Q: What does MACE-MPA-0 (machine-learned potential) give for W2TeO9 (Cmmm)?
A: The bulk modulus is 149 GPa.

Q: What does MACE-MPA-0 (machine-learned potential) give for MgSi2O4 (Imma)?
A: The bulk modulus is 98 GPa.

Q: What does DFT (LDA) give for alpha-tin (Fd-3m)?
A: The bulk modulus is 46 GPa.
As measured, Sn (Fd-3m) has a bulk modulus of 42.5 GPa (semiconducting form).

Task: estimate the PET-OMat-S (machine-learned potential) result for NiSnTa2O8 (C2/m).
Answer: bulk modulus 73 GPa